{"formula": "Li3NbTe3S", "sg": "R3m", "xc": "HSE", "calculated band gap [eV]": 2.16}